Simulation summary

Task: estimate the r2SCAN ΔSCF on r2SCAN+rVV10 geometries result for a surface Zn atom (bonded to 3 O, and to O of the adsorbate; 1.4 Å below the adsorbate-free surface's top heavy atom; one of 2 alike) beside intact adsorbed Mo(CO)6 on ZnO(0001) (wurtzite, hydroxylated, 5.6 bridging OH/nm²) (surface concentration Γ = 0.92 nm⁻²) (remark: its lab check passed, but had no case like this; the slab has an unscreened polarization field; a bond of the surface opens).
Answer: final-state relaxation term in BE(Zn 2p3/2) − BE(substrate Zn 2p3/2) 0.04 eV